Calculated properties

| Formula | Symmetry | Functional | Formation energy from the elements [eV/atom] |
|---|---|---|---|
| TaBi7H2 | P-3 | r²SCAN | 0.1 |